Simulation summary

crystal, system, functional, remark, surface energy [J/m2]
wolframite-type TaScO4, "(0 0 1) surface, 10.3 Å film", GGA-PBEsol, doubtful: it includes the strain energy of another functional's geometry, 1.4